Simulation summary

Y3CrSe6 in #58 by DFT-HSE06 => calculated band gap 0.91 eV
RbKTl2O2 in Cm by DFT-HSE06 => calculated band gap 1.92 eV
grandidierite MgAl3SiO6(BO3) by DFT-HSE06 => calculated band gap 6.75 eV
PbIn2SnCl6 in R3 by DFT-HSE06 => calculated band gap 3.45 eV
Li2Ca3Br8 in #64 by DFT-HSE06 => calculated band gap 5.80 eV
K2Pu3O8(SeO3)2 in #2 by r²SCAN+U => calculated band gap 1.47 eV
Mg2CdZnS4 in #121 by GW (G₀W₀@r²SCAN) => calculated band gap 4.07 eV
SrCaNiWO6 in #7 by DFT-HSE06 => calculated band gap 4.43 eV
RbAcSeS in #160 by r²SCAN+rVV10 => calculated band gap 3.12 eV
Co4Ge5 in #11 by DFT-r2SCAN => calculated band gap 0.00 eV
C2H8Cl2N4NiS2 in #9 by DFT-HSE06 => calculated band gap 3.21 eV
VNi2Rh6 in #12 by DFT-r2SCAN => calculated band gap 0.00 eV
Hf6GaSb2 in #189 by DFT-r2SCAN => calculated band gap 0.00 eV
MnAg2Au in #25 by DFT-r2SCAN => calculated band gap 0.00 eV
PbZrO3 in P21/c by DFT-HSE06 => calculated band gap 4.00 eV
SmBS3 in #33 by DFT-HSE06 (remark: 4f levels left out) => calculated band gap 3.31 eV
Pd4AgAu5 in P4/mmm by DFT-r2SCAN => calculated band gap 0.00 eV
FrLiMoO4 in F-43m by DFT-HSE06 => calculated band gap 5.94 eV
AcHgH2F8 in #2 by DFT-r2SCAN => calculated band gap 0.80 eV
La2Ta3O8S2 in #58 by DFT-r2SCAN => calculated band gap 1.17 eV
Ba3CaGe2O6 in #164 by DFT-HSE06 => calculated band gap 3.00 eV
La3PtGa5O14 in #150 by DFT-HSE06 => calculated band gap 4.17 eV
NaBaSbSe3 in #14 by DFT-HSE06 => calculated band gap 2.21 eV
C10H10AuClN2S2 in #15 by DFT-HSE06 => calculated band gap 3.10 eV